Sr4Ta3VO12 (R-3) | r2SCAN, from the optical spectrum | plasma energy of the free electrons 1.94 eV